Calculated properties

Formula & System & Theory & Remark & Result \\
\hline
amorphous SiO2 with 4.1 OH per nm² & reaction [CHO2]* + Mo(CO)6 → [CHO2]Mo(CO)5* + CO at a full inhibitor layer of HCOOH (bound by HCOOH + OH* → CHO2* + H2O; 4.1 per nm²), 1.45 nm² cell, gas at 10 Pa & transition-state theory on optB88-vdW//r2SCAN+rVV10 & not checked against measurements; one patch of a glass that a learned potential made; the slab has a lower form; with estimated vibrations & activation energy from the local Arrhenius slope for gaseous product desorption at 250 °C 0.16 eV; decadic logarithm of the rate constant for release of the gaseous product from the surface in s⁻¹ at 250 °C 12.0 \\
native oxide of molybdenum, modeled as amorphous MoO$_3$ with 4.1 OH per nm² & reaction O-H* + Hf(NMe2)4 → O-Hf(NMe2)3* + HNMe2 (Hf(NMe2)4 = tetrakis(dimethylamido)hafnium) at a full inhibitor layer of butanethiol (bound by BuSH + OH* → C4H9S* + H2O; 4.1 per nm²), less one molecule per cell,, 1.46 nm² cell, gas at 10 Pa & transition-state theory on optB88-vdW//r2SCAN+rVV10 & not checked against measurements; an upper limit; one patch of a glass that a learned potential made; with estimated vibrations & activation energy from the local Arrhenius slope for gaseous product desorption at 250 °C 1.14 eV; decadic logarithm of the rate constant for release of the gaseous product from the surface in s⁻¹ at 250 °C 7.7; log10 of the reaction probability at 250 °C 0.0 \\
a-HfO$_2$ (6.7 OH/nm²) & reaction O-H* + RuCpEt(CO)2 → O-RuEt(CO)2* + CpH (RuCpEt(CO)2 = dicarbonyl(cyclopentadienyl)(ethyl)ruthenium), 1.19 nm² cell, gas at 10 Pa & transition-state theory on optB88-vdW//r2SCAN+rVV10 & not checked against measurements; one patch of a glass that a learned potential made & activation energy from the local Arrhenius slope for gaseous product desorption at 250 °C 0.58 eV; decadic logarithm of the rate constant for release of the gaseous product from the surface in s⁻¹ at 250 °C 11.7 \\
β-Si$_3$N$_4$(0001) with 6.0 × 10¹⁴ cm⁻² OH and 6.0 × 10¹⁴ cm⁻² NH & reaction O-H* + MoO2(acac)2 → O-MoO2(acac)* + Hacac (MoO2(acac)2 = bis(acetylacetonato)dioxomolybdenum), 1.50 nm² cell, gas at 10 Pa & transition-state theory on ωB97M-V//r2SCAN+rVV10 & not checked against measurements; the slab has a lower form & activation energy from the local Arrhenius slope for gaseous product desorption at 250 °C 0.58 eV; decadic logarithm of the rate constant for release of the gaseous product from the surface in s⁻¹ at 250 °C 11.9 \\
a-Al$_2$O$_3$ (7.2 OH/nm²) & reaction O-H* + WCl5 → O-WCl4* + HCl, 1.11 nm² cell, gas at 10 Pa & transition-state theory on HSE06-D3(BJ)//r2SCAN+rVV10 & not checked against measurements; one patch of a glass that a learned potential made; the slab has a lower form; with estimated vibrations & activation energy from the local Arrhenius slope for gaseous product desorption at 250 °C 0.33 eV; decadic logarithm of the rate constant for release of the gaseous product from the surface in s⁻¹ at 250 °C 12.6 \\
a-Ta$_2$O$_5$ (4.7 OH/nm²) & reaction OH* + BuPO3H2 → O2P(OH)Bu* + H2O (BuPO3H2 = butylphosphonic acid), 1.27 nm² cell, gas at 10 Pa & transition-state theory on optB88-vdW//r2SCAN+rVV10 & not checked against measurements; one patch of a glass that a learned potential made; the slab has a lower form; with estimated vibrations & activation energy from the local Arrhenius slope for gaseous product desorption at 250 °C 1.15 eV; decadic logarithm of the rate constant for release of the gaseous product from the surface in s⁻¹ at 250 °C 5.2 \\
a-TiO$_2$ (4.1 OH/nm²) & reaction O-[C3H9Si]* + Ru(EtCp)2 → O-Ru(EtCp)* + [C3H9Si]EtCp (Ru(EtCp)2 = bis(ethylcyclopentadienyl)ruthenium) at a full inhibitor layer of (dimethylamino)trimethylsilane (bound by SiMe3(NMe2) + H* → SiC3H9* + C2H7N; 3.4 per nm²), 1.46 nm² cell, gas at 10 Pa & transition-state theory on rev-vdW-DF2//r2SCAN+rVV10 & not checked against measurements; one patch of a glass that a learned potential made; with estimated vibrations & activation energy from the local Arrhenius slope for gaseous product desorption at 250 °C 0.79 eV; decadic logarithm of the rate constant for release of the gaseous product from the surface in s⁻¹ at 250 °C 10.5 \\
hydroxylated monoclinic ZrO2(-111), with 4.5 bridging OH per nm² & reaction [C4H10O3P]H* + MoO2Cl2 → [C4H10O3P]MoO2Cl* + HCl at a full inhibitor layer of butylphosphonic acid (bound by BuPO3H2 + OH* → PC4H10O3* + H2O; 4.5 per nm²), 1.33 nm² cell, gas at 10 Pa & transition-state theory on ωB97M-V//r2SCAN+rVV10 & not checked against measurements; a chelated product may be lower; the reference layer relaxed to a lower form; the separated products may be too high; with estimated vibrations & activation energy from the local Arrhenius slope for gaseous product desorption at 400 °C 0.51 eV; decadic logarithm of the rate constant for release of the gaseous product from the surface in s⁻¹ at 400 °C 11.2 \\